Simulation summary

Within ωB97M-V//ωB97X-D3(BJ), the gas-phase dissociation Ti(NEtMe)⁺ (rearranged) → Ti⁺ + NEtMe (remark: not checked against measurements; unsure, as CCSD(T) disagrees) is found to have a dissociation energy at 0 K of 3.70 eV. the gas-phase dissociation InMe(acac)⁻ → InMe + acac⁻ (acac: acetylacetonato) was studied in ωB97M-V//ωB97X-D3(BJ) (remark: not checked against measurements), where its dissociation energy at 0 K equals 1.22 eV. Within ωB97M-V//ωB97X-D3(BJ), the ZrCl₃⁻ + GeH₃ dissociation channel of gas-phase Zr(GeH₃)Cl₃⁻ (remark: not checked against measurements; a ground state's spin is unsure) is found to have a dissociation energy at 0 K of 2.78 eV. the F⁻ + TaHF₂ dissociation channel of isolated TaHF₃⁻ was studied in ωB97M-V//ωB97X-D3(BJ) (remark: not checked against measurements; a ground state's spin is unsure), where its dissociation energy at 0 K equals 3.93 eV. the gas-phase dissociation BCl2(StBu)⁺ → BCl2⁺ + StBu was studied in ωB97M-V//ωB97X-D3(BJ) (remark: not checked against measurements), where its dissociation energy at 0 K equals 2.56 eV. the reaction PHBr⁺(g) → PBr⁺(g) + H(g) was studied in ωB97M-V//ωB97X-D3(BJ) (remark: not checked against measurements), where its dissociation energy at 0 K equals 3.11 eV. Within ωB97M-V//ωB97X-D3(BJ), the gas-phase dissociation B(vinyl)2⁺ → B(vinyl) + C2H3⁺ (remark: not checked against measurements) is found to have a dissociation energy at 0 K of 6.31 eV. Within ωB97M-V//ωB97X-D3(BJ), the splitting of a free, rearranged GeOI⁺ ion into neutral GeO and a singly charged iodine cation (remark: not checked against measurements) is found to have a dissociation energy at 0 K of 2.52 eV. CuBr⁻ → Br⁻ + Cu (gas phase) was studied in ωB97M-V//ωB97X-D3(BJ) (remark: not checked against measurements), where its dissociation energy at 0 K equals 1.34 eV. loss of Br⁺ from gas-phase GaBr₃⁺ leaving neutral GaBr₂ was studied in ωB97M-V//ωB97X-D3(BJ) (remark: not checked against measurements), where its dissociation energy at 0 K equals 4.73 eV. Within ωB97M-V//ωB97X-D3(BJ), the gas-phase dissociation Hf(OMe)4(NCMe)⁺ → Hf(OMe)4⁺ + MeCN (NCMe: acetonitrile) (remark: not checked against measurements) is found to have a dissociation energy at 0 K of 1.52 eV. Within ωB97M-V//ωB97X-D3(BJ), the gas-phase dissociation SiMe2I2⁻ → SiMe2I⁻ + I (remark: not checked against measurements) is found to have a dissociation energy at 0 K of 2.11 eV.